| Compound | Symmetry | Case | Theory | Remark | Result |
|---|---|---|---|---|---|
| RuSi (ruthenium monosilicide) | Pm-3m | cobalt impurity atoms dissolved, chemical potentials bounded by the elemental phases or spontaneous vacancy formation, competing compounds not considered | RPBE on r²SCAN geometries | not checked against measurements; a structure wasn't relaxed in its final electronic state | Q_int (equilibrium, Ru-rich, from the most stable site) 5.31 eV; Q_int (equilibrium, Si-rich, from the most stable site) 5.78 eV |
| TaN (tantalum(III) nitride) | P-6m2 | germanium impurity atoms dissolved, chemical potentials bounded by the elemental phases or spontaneous vacancy formation, competing compounds not considered | RPBE on r²SCAN geometries | not checked against measurements | Q_int (equilibrium, Ta-rich, from the most stable site) 8.81 eV; Q_int (equilibrium, N-rich, from the most stable site) 10.70 eV |
| Ti2N (dititanium nitride) | P4_2/mnm | indium impurity atoms dissolved, chemical potentials bounded by the elemental phases or spontaneous vacancy formation, competing compounds not considered | r²SCAN | not checked against measurements; a lower, disordered structure isn't counted; this route is in doubt | Q_int (equilibrium, Ti-rich, from the most stable site) 3.13 eV; Q_int (equilibrium, N-rich, from the most stable site) 5.33 eV |
| NiSi2 (nickel disilicide) | Fm-3m | lithium impurity atoms dissolved, chemical potentials bounded by the elemental phases or spontaneous vacancy formation, competing compounds not considered | r²SCAN | not checked against measurements | Q_int (equilibrium, Ni-rich, from the most stable site) 4.56 eV; Q_int (equilibrium, Si-rich, from the most stable site) 4.39 eV |